Calculated properties

Compound	System	Method	Remark	log10(k/s⁻¹) from the adsorbed state at 300 °C	log10(k/s⁻¹) from the adsorbed state at 400 °C
α-cristobalite SiO2(101) surface with 4.9 single silanol groups/nm²	reaction O-SiHCl2* + H2O2 → O-SiHCl(OOH)* + HCl (co-reactant's ligand exchange; following O-H* + SiHCl3 → O-SiHCl2* + HCl; the grafted Si is bonded to one O of the surface), 1.63 nm² supercell	transition-state theory on HSE06-D3(BJ)//r2SCAN+rVV10 with a ωB97M-V cluster correction	r2SCAN+rVV10 missed its lab check on barriers; a higher saddle may lie on the way	5.7	6.4